DFT results

| Crystal | Space group | Theory | Density [g/cm³] | Energy above competing phases [meV/atom] | Cohesive energy [eV/atom] |
|---|---|---|---|---|---|
| Bi9AuNb4W4O36 | Pm | r2SCAN meta-GGA | 8.40 | 62 | 5.40 |